{"formula": "MnCo2Sn", "sg": "Fm-3m", "case": "Sb substituting for Mn, 1 in 8", "xc": "GGA-PBEsol", "near-Fermi-level density of states (DOS, window half-width ≈ 0.4 eV) [states/eV per atom]": 0.423, "DOS spin polarization near EF [%]": 37.02, "net spin magnetization integrated over the cell [Bohr magnetons]": 38.06, "highest spin moment of any atom [Bohr magnetons]": 3.277}